## sodium azide (NaN₃) (I4/mcm, tetragonal)
vdW-DF-cx results
lowest optical-branch frequency at the BZ center (negative for an imaginary mode): 119.7 1/cm